DFT results

Within DFT (r2SCAN), In<sub>3</sub>AlP<sub>4</sub> (space group P-43m, #215) is found to have a Frohlich binding (hole) of 17 meV and a Frohlich binding (electron) of 8 meV. Within DFT (r2SCAN), α-dimagnesium tricarbide is found to have a Frohlich binding (hole) of 134 meV and a Frohlich binding (electron) of 82 meV. Within DFT (r2SCAN), wurtzite CdTe (space group P63mc) is found to have a Frohlich binding (hole) of 16 meV and a Frohlich binding (electron) of 6 meV. chalcopyrite BeSiP<sub>2</sub> was studied in DFT (r2SCAN), where its Frohlich binding (hole) equals 10 meV and its Frohlich binding (electron) equals 8 meV.